We ran PBEsol on HSE06 geometries on La_Zr–Hf_Zr in monoclinic ZrO2 (charge state 0, total spin 1/2, approximate point group C1) (remark: a lower, rearranged state exists) and found that its total hafnium spin population is -0.01 electrons, its total lanthanum spin population is 0.03 electrons, its total oxygen spin population is 0.99 electrons and its total zirconium spin population is -0.01 electrons.
We ran DD-PBE0 on HSE06 geometries on Hf on La's site next to Zr on La's site in hexagonal La2O3 in P-3m1 (charge +1, spin 1/2, about Cs symmetry) (remark: this charge is never the stable one) and found that its total hafnium spin population is 0.01 electrons, its total lanthanum spin population is 0.37 electrons, its total oxygen spin population is 0.45 electrons and its total zirconium spin population is 0.18 electrons.
We ran DFT-HSE06 on N on O's site next to Sc on Hf's site in HfZrO4 in Pc (polar orthorhombic phase, Hf and Zr in alternate (001) planes, charge +1, spin 1/2, on the O site with 2 Hf and 1 Zr at a mean 2.11 Å, about C1 symmetry) and found that its total hafnium spin population is 0.01 electrons, its total nitrogen spin population is 0.78 electrons, its total oxygen spin population is 0.21 electrons, its total scandium spin population is 0.00 electrons and its total zirconium spin population is 0.00 electrons.
When Hf_Si–Hf_Si in alpha-quartz SiO2 in P3221 (charge state +1, total spin 1/2, approximate point group C1) is calculated with DD-PBE0 on HSE06 geometries, the total hafnium spin population is -0.02 electrons, the total oxygen spin population is 1.02 electrons and the total silicon spin population is 0.00 electrons.